Calculated properties

amorphous SiO2 with 4.1 OH per nm², reaction O-H* + Ru(EtCp)2 → O-Ru(EtCp)* + EtCpH (Ru(EtCp)2 = bis(ethylcyclopentadienyl)ruthenium) at a full inhibitor layer of benzoic acid (bound by PhCOOH + OH* → C7H5O2* + H2O; 3.4 per nm²), 1.45 nm² cell, gas at 10 Pa
functional: transition-state theory on HSE06-D3(BJ)//r2SCAN+rVV10
remark: not checked against measurements; from a constrained structure, not a true saddle; one patch of a glass that a learned potential made; the final products' energy is unknown; the slab has a lower form; with estimated vibrations
log10 of the site-normalized net reaction rate in s⁻¹ at 150 °C, with competing channels neglected: -83.0
log10 of the site-normalized net reaction rate in s⁻¹ at 250 °C, with competing channels neglected: -67.7
log10 of the site-normalized net reaction rate in s⁻¹ at 350 °C, with competing channels neglected: -57.4

clean W(110), reaction MoO2Cl2 → MoO2Cl* + Cl* at a full inhibitor layer of aniline (bound by aniline → C6H6N* + ½ H2; 2.7 per nm²), less one molecule per cell,, 1.48 nm² periodic slab, gas held at 10 Pa
functional: transition-state theory on rev-vdW-DF2//r2SCAN+rVV10
remark: not checked against measurements; the product can fall back, so it assumes a further step that takes 1 s; with estimated vibrations
log10 of the site-normalized net reaction rate in s⁻¹ at 250 °C, with competing channels neglected: -2.5
log10 of the site-normalized net reaction rate in s⁻¹ at 400 °C, with competing channels neglected: -1.9
log10 of the site-normalized net reaction rate in s⁻¹ at 550 °C, with competing channels neglected: -1.6

amorphous HfO₂ with 6.7 OH/nm², reaction O-H* + HfCl4 → O-HfCl3* + HCl at a full inhibitor layer of pivalic acid (bound by tBuCOOH + OH* → C5H9O2* + H2O; 3.3 per nm²), 1.19 nm² periodic slab, gas held at 10 Pa
functional: transition-state theory on r2SCAN+rVV10
remark: not checked against measurements; one patch of a glass that a learned potential made; the inhibitors move aside, over an unknown barrier; with estimated vibrations
Ea,des of the gaseous product at 250 °C (Arrhenius): 0.72 eV
log10 of the pre-exponential factor for product desorption in s⁻¹ at 250 °C: 14.2
log10(k_des/s⁻¹) of the gaseous product at 250 °C: 7.3

bare TiN(100), tricarbonyl(trimethylenemethane)ruthenium adsorbed on a full inhibitor layer of diethyl sulfide (bound by Et2S → C2H5S* + C2H5*; 2.2 per nm²), less one molecule per cell,, 1.78 nm² cell
functional: transition-state theory on rev-vdW-DF2//r2SCAN+rVV10
remark: not checked against measurements; with estimated vibrations
Arrhenius Ea for molecular desorption at 250 °C: 0.91 eV
lg(k_des/s⁻¹), molecular desorption, T = 150 °C: 8.5
lg(k_des/s⁻¹), molecular desorption, T = 250 °C: 10.6
lg(k_des/s⁻¹), molecular desorption, T = 350 °C: 12.0

amorphous WO3 with 4.1 OH per nm² (a model of tungsten's native oxide), carrying the product of O-H* + Ru(EtCp)(NC4H4) → O-Ru(EtCp)* + pyrrole, reaction Ru(EtCp)* + H2 → RuH* + EtCpH, 1.46 nm² supercell
functional: rev-vdW-DF2//r2SCAN+rVV10
remark: not checked against measurements; a lower path may exist; includes a rearrangement of the surface; one patch of a glass that a learned potential made; the reference surface relaxed to a lower form
reaction barrier from the adsorbed state: 1.37 eV

clean Mo(110), reaction [C12H28NSi]* + Mo(CO)6 → [C12H28NSi]Mo(CO)5* + CO at a full inhibitor layer of (dimethylamino)dimethyl(octyl)silane (bound by SiMe2(nOct)(NMe2) → SiC12H28N* + ½ H2; 2.6 per nm²), 1.54 nm² periodic slab, gas held at 10 Pa
functional: transition-state theory on optB88-vdW//r2SCAN+rVV10
remark: not checked against measurements; from a constrained structure, not a true saddle; its electronic state is in doubt; with estimated vibrations
activation energy for reaction out of the adsorbed state from the Arrhenius equation at 250 °C: 1.53 eV
log10 of the forward rate constant from the adsorbed state (s⁻¹) at 250 °C: -5.8
log10 of the back-reaction rate constant in s⁻¹ at 250 °C: 3.7
decadic logarithm of the reaction probability per incident molecule at 250 °C: -15.8

hydroxylated rutile SnO2(110), with 4.7 terminal OH and 4.7 bridging OH per nm², reaction O-H* + HfCp(NMe2)3 → O-Hf(NMe2)3* + CpH (with further changes of bonds; HfCp(NMe2)3 = (cyclopentadienyl)tris(dimethylamido)hafnium), 1.29 nm² cell, gas at 10 Pa
functional: transition-state theory on rev-vdW-DF2//r2SCAN+rVV10
remark: this method missed its lab check on sticking probabilities; a higher saddle may lie on the way; a lower path may exist; an electron probably moves on adsorption; other bonds change too; sensitive to the slab's thickness; with estimated vibrations
log10 of the site-normalized net reaction rate in s⁻¹ at 150 °C, with competing channels neglected: -8.4
log10 of the site-normalized net reaction rate in s⁻¹ at 250 °C, with competing channels neglected: -7.6
log10 of the site-normalized net reaction rate in s⁻¹ at 350 °C, with competing channels neglected: -7.1
log10 of the site-normalized net reaction rate in s⁻¹ at 450 °C, with competing channels neglected: -6.7

bare W₂N(001) (tetragonal, β-Mo₂N-type), reaction Ru(tmm)(CO)3 → C7H5O3Ru* + H* (by C-H scission, on the surface's metal atoms; Ru(tmm)(CO)3 = tricarbonyl(trimethylenemethane)ruthenium), 1.46 nm² periodic slab, gas held at 10 Pa
functional: transition-state theory on r2SCAN+rVV10
remark: this method missed its lab check on sticking probabilities; assumes that the H is carried off; its electronic state is in doubt; the adsorbed molecule has a nearly broken bond; the slab has a lower form
log10 of the site-normalized net reaction rate in s⁻¹ at 150 °C, with competing channels neglected: 4.2
log10 of the site-normalized net reaction rate in s⁻¹ at 250 °C, with competing channels neglected: 4.2
log10 of the site-normalized net reaction rate in s⁻¹ at 350 °C, with competing channels neglected: 4.1
log10 of the site-normalized net reaction rate in s⁻¹ at 450 °C, with competing channels neglected: 4.1

clean Ru(0001), reaction TiBr4 → TiBr3* + Br* at a full inhibitor layer of aniline (bound by aniline → C6H6N* + ½ H2; 1.9 per nm²), 1.57 nm² periodic slab, gas held at 10 Pa
functional: transition-state theory on r2SCAN+rVV10
remark: not checked against measurements; from a constrained structure, not a true saddle; with estimated vibrations
log10 of the site-normalized net reaction rate in s⁻¹ at 250 °C, with competing channels neglected: 4.1
log10 of the site-normalized net reaction rate in s⁻¹ at 400 °C, with competing channels neglected: 4.0
log10 of the site-normalized net reaction rate in s⁻¹ at 550 °C, with competing channels neglected: 4.0

hydroxylated monoclinic ZrO₂(-111) with 4.5 bridging OH nm⁻², reaction Zr(NMe2)4 → Zr(NMe2)4* (between the inhibitors; Zr(NMe2)4 = tetrakis(dimethylamido)zirconium) at a full inhibitor layer of butanethiol (bound by BuSH + OH* → C4H9S* + H2O; 3.0 per nm²), less one molecule per cell,, 1.33 nm² periodic slab, gas held at 10 Pa
functional: transition-state theory on optB88-vdW//r2SCAN+rVV10
remark: not checked against measurements; a lower path may exist; from a constrained structure, not a true saddle; the top may be a constrained point on the way into the layer; with estimated vibrations
log10 of the forward rate constant from the adsorbed state (s⁻¹) at 250 °C: 7.0

clean Ta(110), HfCl4 adsorbed on a full inhibitor layer of aniline (bound by aniline → C6H6N* + ½ H2; 2.4 per nm²), less one molecule per cell,, 1.23 nm² periodic slab, gas held at 10 Pa
functional: transition-state theory on optB88-vdW//r2SCAN+rVV10
remark: not checked against measurements; with estimated vibrations
lg θeq for molecular adsorption at 250 °C, with no reactions considered: 0.0

(2×1)-reconstructed Si(100) with each dimer capped by one NH₂ and one H (NH₂ groups all on the same side of the row), reaction N-H* + HfCl4 → N-HfCl3* + HCl, 1.18 nm² periodic slab, gas held at 10 Pa
functional: transition-state theory on r2SCAN+rVV10
remark: this method missed its lab check on sticking probabilities; the adsorbed by-product has given its proton to another atom; with estimated vibrations
log10 of the site-normalized net reaction rate in s⁻¹ at 150 °C, with competing channels neglected: -9.0
log10 of the site-normalized net reaction rate in s⁻¹ at 250 °C, with competing channels neglected: -4.2
log10 of the site-normalized net reaction rate in s⁻¹ at 350 °C, with competing channels neglected: -1.7
log10 of the site-normalized net reaction rate in s⁻¹ at 450 °C, with competing channels neglected: -1.1

clean Cu(111), bis(2,4-dimethylpentadienyl)ruthenium adsorbed on a full inhibitor layer of butanethiol (bound by BuSH → C4H9S* + ½ H2; 6.1 per nm²), 1.48 nm² supercell
functional: optB88-vdW//r2SCAN+rVV10
remark: not checked against measurements
molecular ΔE_ads (negative for binding): -0.61 eV

bare Mo(110) versus α-cristobalite SiO2(101) with 4.9 OCH3 per nm², initial uptake of MoOCl4 with no inhibitor, precursor pressure at the surface 10 Pa
functional: transition-state theory on r2SCAN+rVV10 (no better than guessing on published processes)
remark: this method missed its lab check on sticking probabilities; first steps on ideal surfaces, not a film's selectivity; the limits are for a further step that takes 1 s or no time; this approach missed its lab check on selectivity; uptake on Mo(110) may be too high
lower limit of log10 of the uptake rate on Mo(110) over that on methoxylated cristobalite (250 °C): 11.5
lower limit of log10 of the uptake rate on Mo(110) over that on methoxylated cristobalite (400 °C): 10.1
lower limit of log10 of the uptake rate on Mo(110) over that on methoxylated cristobalite (550 °C): 9.2
upper limit of log10 of the uptake rate on Mo(110) over that on methoxylated cristobalite (250 °C): 14.1
upper limit of log10 of the uptake rate on Mo(110) over that on methoxylated cristobalite (400 °C): 15.1
upper limit of log10 of the uptake rate on Mo(110) over that on methoxylated cristobalite (550 °C): 15.7

(0001) surface of wurtzite CoO bearing 5.7 bridging OH groups per square nanometre, representing cobalt native oxide, tricarbonyl(trimethylenemethane)ruthenium adsorbed on a full inhibitor layer of aniline (bound by aniline + OH* → C6H6N* + H2O; 3.6 per nm²), less one molecule per cell,, 1.40 nm² supercell
functional: transition-state theory on HSE06-D3(BJ)//r2SCAN+rVV10
remark: not checked against measurements; with estimated vibrations
Arrhenius Ea for molecular desorption at 250 °C: 0.63 eV
lg(k_des/s⁻¹), molecular desorption, T = 150 °C: 10.0
lg(k_des/s⁻¹), molecular desorption, T = 250 °C: 11.5
lg(k_des/s⁻¹), molecular desorption, T = 350 °C: 12.4

amorphous InGaZnO₄ with 6.9 OH/nm², reaction O-H* + Hf(MeCp)2Me(OMe) → O-Hf(MeCp)2Me* + MeOH (Hf(MeCp)2Me(OMe) = methoxo(methyl)bis(methylcyclopentadienyl)hafnium), 1.16 nm² periodic slab, gas held at 10 Pa
functional: transition-state theory on rev-vdW-DF2//r2SCAN+rVV10
remark: this method missed its lab check on sticking probabilities; one patch of a glass that a learned potential made; the slab has a lower form; with estimated vibrations
activation energy for reaction out of the adsorbed state from the Arrhenius equation at 250 °C: 0.40 eV
log10 of the forward rate constant from the adsorbed state (s⁻¹) at 250 °C: 9.9
log10 of the back-reaction rate constant in s⁻¹ at 250 °C: 6.1
decadic logarithm of the reaction probability per incident molecule at 250 °C: -0.7